Calculations on Mn_Al in 2H-aluminum nitride (net charge: -1, number of unpaired electrons: 5) with r²SCAN yield a distance from Mn to N (the 3 nearest N) of 2.05 Å, a stretching force constant between Mn and N (the 3 nearest N) of 6.9 eV/Å², a distance from Mn to N (the 4th nearest N) of 2.07 Å and a stretching force constant between Mn and N (the 4th nearest N) of 5.6 eV/Å².